DFT results

At the r²SCAN+U shifted to the HSE06 gap level, tetragonal V3Ni2AgCa2O12 in I41/acd shows an onset of direct absorption at 1 per μm of 3.64 eV, a computed onset above band gap of 0.08 eV, an onset of direct absorption at 10 per μm of 4.23 eV, a direct absorption at 589 nm of 0.00 per μm and an efficiency of an ideal solar cell 0.5 μm thick by direct absorption of 0.8 %. According to r²SCAN+rVV10, tetragonal MgSe in I4/m has a mean electron mass of 0.28 m_e. At the r²SCAN level, cubic BiAlY4 in F-43m shows a computed band gap with spin-orbit coupling of 0.00 eV. According to r²SCAN+rVV10, tetragonal BiCa2Ba2AsO in I4mm has a mean Bader basin volume (Ba) of 29.9 Å³, a mean Bader basin volume (Ca) of 13.9 Å³, a mean Bader basin volume (Bi) of 52.3 Å³, a mean Bader basin volume (As) of 45.0 Å³ and a mean Bader basin volume (O) of 17.0 Å³.